Calculated properties

gaseous MgCpBr, name: bromo(cyclopentadienyl)magnesium / ωB97M-V//ωB97X-D3(BJ) (remark: not checked against measurements) / IP_vert 9.21 eV / AIE 8.78 eV / EA (adiabatic) 0.28 eV / first VDE of the corresponding monoanion 1.11 eV
gas-phase reaction Li(NEtMe) → Li(NHMe) + C2H4 / r²SCAN-D4//PBE0-D3(BJ) (remark: not checked against measurements) / ΔH_298K for the reaction 95.9 kJ mol⁻¹
an isolated pair of neutral Ni and Cs atoms, lowest electronic state found, spin-unrestricted / scalar-relativistic r²SCAN / number of unpaired electrons (nα − nβ) at r = 0.3 Å 1 / number of unpaired electrons (nα − nβ) at r = 0.35 Å 1 / number of unpaired electrons (nα − nβ) at r = 0.4 Å 1 / number of unpaired electrons (nα − nβ) at r = 0.45 Å 3 / number of unpaired electrons (nα − nβ) at r = 0.5 Å 3 / number of unpaired electrons (nα − nβ) at r = 0.6 Å 1
orthorhombic (Pca2_1) HfO2(001) ferroelectric capacitor with Mo-terminated MoN(0001) electrodes at zero bias, 8 cation layers thick, NiAs-type MoN strained to match the film, abrupt interfaces, single domain, polarization referenced to cubic fluorite / PBEsol on r²SCAN+rVV10 geometries (remark: the same calculation in r2SCAN+rVV10 missed its lab check; the electrode is strained by up to 5.7%; includes any change in the interface's bonding) / change in electron barrier height on polarisation reversal (pointing away from the electrode minus towards it) -0.42 eV
alpha-quartz SiO2 (space group P3221), Mg on Si's site next to a vacancy of O, charge -1, spin 1/2, about C1 symmetry, nucleus: Si with 3 O at 1.61 to 1.62 Å, with the most spin / PBEsol on HSE06 geometries / Voronoi spin population of the atom 0.622 electrons
non-crystalline TiO2 with 4.1 OH groups per square nanometre and Ru(EtCp) grafted onto O by reaction of 1,1′-diethylruthenocene with a surface O-H group (EtCpH eliminated), reaction Ru(EtCp)* + H2 → RuH(EtCp)* + H* (with that H on an atom that held the fragment), A = 1.46 nm² per cell / optB88-vdW//r²SCAN+rVV10 (remark: not checked against measurements; includes a rearrangement of the surface; one patch of a glass that a learned potential made; the adsorbed molecule has a nearly broken bond) / ΔE‡ (from the adsorbed state) 0.64 eV
H interstitial in an amorphous In-Ga mixed oxide (In:Ga = 1:1 by moles of metal), 180-atom model no. 2 / DD-PBE0 (remark: a learned potential made the glass; the activation energy is too high, to judge by measurements) / percolation threshold energy for long-range hopping above the most stable site, charge state +1 1.40 eV
the gas-phase oxidative addition Ni(CO)3 + SiH2Cl2 → NiH(SiHCl2)(CO)3 / ωB97X-D3(BJ) / Hirshfeld charge of Ni in the first reactant -0.04 e / second reactant's reacting Si–H bond length 1.47 Å / MBO(Si–H) for the reacting bond in the second reactant 0.94 / Hirshfeld charge on Si in the second reactant 0.35 e
the reaction cyclo[C(CHCH)CCHCHCH]* + O* → cyclo[C(CCH)CCHCHCH]* + OH* on Ir(211) / rev-vdW-DF2 (remark: this method missed its lab check) / activation energy Ea (reference: reactants adsorbed separately) 2.11 eV
amorphous phase of Na2Si2O5, reaction Si-O + H2O → Si-OH + H-O of one molecule with one Si-O bond, minimum over the sampled bonds of this type / r²SCAN+rVV10 (remark: this method missed its lab check on reaction energies; a learned potential made the glass; the search is unsure in glasses with a metal) / ΔrE relative to the infinitely separated molecule and glass, negative if exoergic -1.45 eV
gaseous ScI2(OH), name: hydroxodiiodoscandium / CCSD(T)//ωB97X-D3(BJ) (remark: not checked against measurements) / IP_vert 9.46 eV / adiabatic IP (cation undergoes rearrangement) 9.03 eV / EA (adiabatic) 1.48 eV
adsorbate layer of NO on Al3Ta(110) with Al termination, in-plane cell area 1.4 nm² / rev-vdW-DF2 (remark: the surface itself rearranges; at best metastable in rev-vdW-DF2; lies above a mixture of thinner and denser layers in rev-vdW-DF2) / Φ(θ = 4.3 nm⁻²) 5.51 eV
complex of one H2 molecule with a free-standing hexagonal BN monolayer whose pore (one missing six-atom ring) is lined by 6 H atoms, one per rim atom / RPBE-D3(0) on r²SCAN+rVV10 geometries (remark: r2SCAN+rVV10 missed its lab check on the few such cases measured; partly strain, at r2SCAN+rVV10's lattice constant) / permeation TS energy (gas-phase reference) 0.47 eV / through-plane migration barrier (physisorbed state → TS) 0.54 eV
InP, Ge on the P site (GeP), 1×10²⁰ cm⁻³ of defects in the -1 charge state, neglecting phonon-carrier scattering / PBEsol (partly with r²SCAN force constants) + T-matrix and Boltzmann transport (remark: the same calculation in r2SCAN missed its lab check on dopants that give free carriers; the defect's scattering is probably a little low) / average inverse relaxation time for phonon-defect scattering at 0.5 THz 0.020 ns⁻¹ / average inverse relaxation time for phonon-defect scattering at 1 THz 0.69 ns⁻¹ / average inverse relaxation time for phonon-defect scattering at 1.5 THz 36 ns⁻¹ / average inverse relaxation time for phonon-defect scattering at 2 THz 37 ns⁻¹ / average inverse relaxation time for phonon-defect scattering at 3 THz 1.7 ns⁻¹
(111)-oriented Si with 100% of its top-layer atoms carrying one CH3 apiece, etch step (*Si)3Si(CH3) + HF(g) + HF(g) → (*Si)2SiF(CH3) + *SiH + HF(g) (HF breaking the Si-Si back bond, with a second HF as the proton's relay), simulation cell of 1.15 nm² / transition-state theory on HSE06-D3(BJ)//r²SCAN+rVV10 with a ωB97M-V cluster correction (remark: r2SCAN+rVV10 missed its lab check on barriers) / log10 k (k in s⁻¹, reaction from the adsorbed state, 25 °C) -20.3 / log10 k (k in s⁻¹, reaction from the adsorbed state, 250 °C) -7.6 / log10 k (k in s⁻¹, reaction from the adsorbed state, 600 °C) -0.9
aqueous-phase reaction of HO2⁻ with the silicon cluster model SiH(SiH3)2-SiH3 that breaks the Si–Si bond but not the O–O bond, with 3 extra explicit water molecules and 1 M etchant, via an associative route other than the lowest route identified / r²SCAN-D4/SMD//B3LYP-D4 (remark: this method missed its lab check) / maximum Gibbs energy rise from the reactants or any minimum to a later transition state at 25 °C 77.9 kJ mol⁻¹